Computed values

compound, space group, method, mean distance from the Nb site to its 4 nearest neighbours [Å]
monoclinic NbSiO4, P2, DFT (r2SCAN), 1.900